Simulation summary

[r²SCAN+rVV10] tetragonal Cu2MnSiTe4 (I-42m): density of states effective mass for electrons = 1.4 m_0, electron effective density of states (Nc) at 300 K = 4.3e+19 cm⁻³, separation between the lowest conduction band and the next one of the same spin = 0.45 eV, m_h* = 0.76 m_0, m_dh* = 1.5 m_0, effective DOS N_v (T = 300 K) = 4.4e+19 cm⁻³
[r²SCAN+rVV10] monoclinic Rb2CdUSe4 (P2/m): density of states effective mass for electrons = 5.0 m_0, electron effective density of states (Nc) at 300 K = 2.8e+20 cm⁻³, separation between the lowest conduction band and the next one of the same spin = 0.14 eV, m_h* = 1.8 m_0, m_dh* = 4.7 m_0, effective DOS N_v (T = 300 K) = 2.6e+20 cm⁻³
[r²SCAN+rVV10] tetragonal Cs2SrCaBi2 (P-4m2): density of states effective mass for electrons = 0.19 m_0, electron effective density of states (Nc) at 300 K = 2.1e+18 cm⁻³, CB1–CB2 separation = 0.52 eV, m_h* = 5.5 m_0, m_dh* = 15 m_0, effective DOS N_v (T = 300 K) = 1.5e+21 cm⁻³
[DFT (r2SCAN)] Rb3HoEr2O6 (C2/m): density of states effective mass for electrons = 1.3 m_0, electron effective density of states (Nc) at 300 K = 3.7e+19 cm⁻³, CB1–CB2 separation = 0.93 eV, m_h* = 2.2 m_0, m_dh* = 6.6 m_0, effective DOS N_v (T = 300 K) = 4.3e+20 cm⁻³
[r²SCAN+rVV10] rhombohedral Sr5Ca3Te8 (R-3m): density of states effective mass for electrons = 0.74 m_0, electron effective density of states (Nc) at 300 K = 1.6e+19 cm⁻³, CB1–CB2 separation = 0.01 eV, m_h* = 0.64 m_0, m_dh* = 1.1 m_0, effective DOS N_v (T = 300 K) = 2.9e+19 cm⁻³
[DFT (r2SCAN)] Na3(H2SO4)(HSO4)3 (P1): density of states effective mass for electrons = 0.55 m_0, electron effective density of states (Nc) at 300 K = 1e+19 cm⁻³, CB1–CB2 separation = 1.83 eV, m_dh* = 25 m_0, effective DOS N_v (T = 300 K) = 3.2e+21 cm⁻³, splitting of the top two valence bands = 0.03 eV
[r²SCAN+U+rVV10] NaAgMoBr6 (P-31c): density of states effective mass for electrons = 0.81 m_0, electron effective density of states (Nc) at 300 K = 1.8e+19 cm⁻³, separation between the lowest conduction band and the next one of the same spin = 0.05 eV, separation between the spin-up and spin-down conduction band minima = 1.85 eV, m_h* = 1.8 m_0, m_dh* = 3.5 m_0
[r²SCAN+U] KCaMoF6 (P-31c): density of states effective mass for electrons = 0.39 m_0, electron effective density of states (Nc) at 300 K = 6e+18 cm⁻³, separation between the lowest conduction band and the next one of the same spin = 0.79 eV, separation between the spin-up and spin-down conduction band minima = 0.21 eV, m_dh* = 24 m_0, effective DOS N_v (T = 300 K) = 2.9e+21 cm⁻³